Simulation summary

Ta6MoPd (space group I4/mmm, no. 139) | DFT-r2SCAN (remark: metallic, and in good metals electrons carry most of the heat) | Pugh ratio (K/G) 2.59 | longitudinal speed of sound 4.63 km s⁻¹ | shear wave velocity 2.34 km s⁻¹ | mean acoustic wave velocity 2.62 km s⁻¹ | Debye temperature TD 302 K | minimum lattice thermal conductivity 0.78 W m-1 K-1
Li3SbO3 (space group I-43m) | DFT-r2SCAN | Pugh ratio (K/G) 1.16 | longitudinal speed of sound 5.61 km s⁻¹ | shear wave velocity 3.55 km s⁻¹ | mean acoustic wave velocity 3.91 km s⁻¹ | Debye temperature TD 519 K | minimum lattice thermal conductivity 1.4 W m-1 K-1
CuSbS (space group Pnma, no. 62) | DFT-r2SCAN | Pugh ratio (K/G) 2.36 | longitudinal speed of sound 4.30 km s⁻¹ | shear wave velocity 2.24 km s⁻¹ | mean acoustic wave velocity 2.50 km s⁻¹ | Debye temperature TD 264 K | minimum lattice thermal conductivity 0.61 W m-1 K-1
TaWSe4 (space group Pm, no. 6) | r²SCAN+rVV10 | Pugh ratio (K/G) 1.44 | longitudinal speed of sound 3.31 km s⁻¹ | shear wave velocity 1.98 km s⁻¹ | mean acoustic wave velocity 2.19 km s⁻¹ | Debye temperature TD 236 K | minimum lattice thermal conductivity 0.53 W m-1 K-1
Ba3Sc2O5Te (space group P4/mmm, no. 123) | DFT-r2SCAN | Pugh ratio (K/G) 1.68 | longitudinal speed of sound 5.08 km s⁻¹ | shear wave velocity 2.92 km s⁻¹ | mean acoustic wave velocity 3.25 km s⁻¹ | Debye temperature TD 362 K | minimum lattice thermal conductivity 0.85 W m-1 K-1
C12H14N4O4Zn (space group C2/c, no. 15) | r²SCAN+rVV10 | Pugh ratio (K/G) 4.45 | longitudinal speed of sound 3.66 km s⁻¹ | shear wave velocity 1.52 km s⁻¹ | mean acoustic wave velocity 1.72 km s⁻¹ | Debye temperature TD 240 K | minimum lattice thermal conductivity 0.82 W m-1 K-1
TaRh6In5 (space group Cmmm, no. 65) | DFT-r2SCAN (remark: metallic, and in good metals electrons carry most of the heat) | Pugh ratio (K/G) 2.57 | longitudinal speed of sound 4.82 km s⁻¹ | shear wave velocity 2.44 km s⁻¹ | mean acoustic wave velocity 2.74 km s⁻¹ | Debye temperature TD 321 K | minimum lattice thermal conductivity 0.84 W m-1 K-1
Sm2O2Te (space group I4/mmm, no. 139) | DFT-r2SCAN | Pugh ratio (K/G) 2.01 | longitudinal speed of sound 4.28 km s⁻¹ | shear wave velocity 2.34 km s⁻¹ | mean acoustic wave velocity 2.61 km s⁻¹ | Debye temperature TD 284 K | minimum lattice thermal conductivity 0.67 W m-1 K-1
YPdCuGa2 (space group I-4m2, no. 119) | DFT-r2SCAN (remark: metallic, and in good metals electrons carry most of the heat) | Pugh ratio (K/G) 3.69 | longitudinal speed of sound 4.42 km s⁻¹ | shear wave velocity 1.97 km s⁻¹ | mean acoustic wave velocity 2.22 km s⁻¹ | Debye temperature TD 254 K | minimum lattice thermal conductivity 0.69 W m-1 K-1
C2H6O6P2Pu (space group P21/c) | r²SCAN+rVV10 | Pugh ratio (K/G) 2.03 | longitudinal speed of sound 3.02 km s⁻¹ | shear wave velocity 1.64 km s⁻¹ | mean acoustic wave velocity 1.83 km s⁻¹ | Debye temperature TD 242 K | minimum lattice thermal conductivity 0.69 W m-1 K-1
RhSbF6 (space group Fm-3m, no. 225) | DFT-r2SCAN | Pugh ratio (K/G) 2.82 | longitudinal speed of sound 5.90 km s⁻¹ | shear wave velocity 2.89 km s⁻¹ | mean acoustic wave velocity 3.25 km s⁻¹ | Debye temperature TD 371 K | minimum lattice thermal conductivity 0.96 W m-1 K-1
BaPdPtAl2 (space group P4/nmm, no. 129) | DFT-r2SCAN (remark: metallic, and in good metals electrons carry most of the heat) | Pugh ratio (K/G) 4.61 | longitudinal speed of sound 3.73 km s⁻¹ | shear wave velocity 1.53 km s⁻¹ | mean acoustic wave velocity 1.73 km s⁻¹ | Debye temperature TD 186 K | minimum lattice thermal conductivity 0.49 W m-1 K-1
K2CoCr4O14·2H2O (space group P-1, no. 2) | r²SCAN+U | Pugh ratio (K/G) 2.34 | longitudinal speed of sound 3.91 km s⁻¹ | shear wave velocity 2.04 km s⁻¹ | mean acoustic wave velocity 2.28 km s⁻¹ | Debye temperature TD 286 K | minimum lattice thermal conductivity 0.79 W m-1 K-1
TiRhPt4 (space group C2/m, no. 12) | DFT-r2SCAN (remark: metallic, and in good metals electrons carry most of the heat) | Pugh ratio (K/G) 2.52 | longitudinal speed of sound 4.80 km s⁻¹ | shear wave velocity 2.45 km s⁻¹ | mean acoustic wave velocity 2.74 km s⁻¹ | Debye temperature TD 332 K | minimum lattice thermal conductivity 0.89 W m-1 K-1
Sr2Rh3O8 (space group C2/m, no. 12) | DFT-r2SCAN | Pugh ratio (K/G) 3.02 | longitudinal speed of sound 5.65 km s⁻¹ | shear wave velocity 2.71 km s⁻¹ | mean acoustic wave velocity 3.05 km s⁻¹ | Debye temperature TD 380 K | minimum lattice thermal conductivity 1.1 W m-1 K-1
SrV10O15 (space group Cmce, no. 64) | r²SCAN+U | Pugh ratio (K/G) 2.03 | longitudinal speed of sound 7.55 km s⁻¹ | shear wave velocity 4.12 km s⁻¹ | mean acoustic wave velocity 4.59 km s⁻¹ | Debye temperature TD 621 K | minimum lattice thermal conductivity 1.8 W m-1 K-1